DFT results

compound & space group & system & method & remark & surface energy σ [J m-2] \\
\hline
tetragonal LaIr$_2$GeSi & I4mm & (100) surface plane, 16.5 Å thin film & PET-OMAD-S (machine-learned potential) & - & 1.7 \\
cubic Hf$_6$Al$_2$N & Fm$\bar{3}$m & (111) surface plane, 15.0 Å thin film & DFT-HSE06 & doubtful: it includes the strain energy of another functional's geometry & 2.0 \\